Computed values

1. pristine Ru(0001), reaction SiH(NMe2)3 → Si(NMe2)3* + H* (SiH(NMe2)3 = tris(dimethylamino)silane) at a full inhibitor layer of butanethiol (bound by BuSH → C4H9S* + ½ H2; 5.7 per nm²), 1.57 nm² supercell: rev-vdW-DF2//r2SCAN+rVV10 (remark: not checked against measurements; from a constrained structure, not a true saddle; the inhibitors move aside, over an unknown barrier) apparent barrier (transition state vs. separated reactants) 5.74 eV, activation barrier from the adsorbed state 6.20 eV
2. SiO2(101) (α-cristobalite, 4.9 surface Cl/nm²), bis(ethylbenzene)molybdenum adsorbed, 1.63 nm² supercell: transition-state theory on ωB97M-V//r2SCAN+rVV10 (remark: not checked against measurements) activation energy of non-dissociative desorption at 250 °C (Arrhenius) 0.65 eV, log10 of the rate constant for non-dissociative desorption in s⁻¹ at 150 °C 10.3, log10 of the rate constant for non-dissociative desorption in s⁻¹ at 250 °C 11.8, log10 of the rate constant for non-dissociative desorption in s⁻¹ at 350 °C 12.8
3. bare TiN(100), reaction [CH3O3S]* + MoCl5 → Cl* + [CH3O3S]MoCl4* at a full inhibitor layer of methanesulfonic acid (bound by MeSO3H → CH3SO3* + ½ H2; 5.6 per nm²), 1.78 nm² cell, gas at 10 Pa: transition-state theory on rev-vdW-DF2//r2SCAN+rVV10 (remark: not checked against measurements; from a constrained structure, not a true saddle; the adsorbed precursor is ionized, so this holds only at about one per cell; with estimated vibrations) Arrhenius activation energy of the reaction from the adsorbed state at 400 °C 4.67 eV, log10 of the first-order rate constant for reaction of the adsorbed species, in s⁻¹, at 400 °C -24.2
4. aminated (001) surface of monoclinic HfO2 with bridging NH2 and OH densities of 3.8 and 3.8 nm⁻², respectively, MoF6 adsorbed, 1.06 nm² supercell: transition-state theory on HSE06-D3(BJ)//r2SCAN+rVV10 (remark: not checked against measurements; includes a surface proton's move; the slab has a lower form) activation energy of non-dissociative desorption at 250 °C (Arrhenius) 1.22 eV, log10 of the rate constant for non-dissociative desorption in s⁻¹ at 150 °C 3.2, log10 of the rate constant for non-dissociative desorption in s⁻¹ at 250 °C 6.0, log10 of the rate constant for non-dissociative desorption in s⁻¹ at 350 °C 7.9, log10 of the rate constant for non-dissociative desorption in s⁻¹ at 450 °C 9.2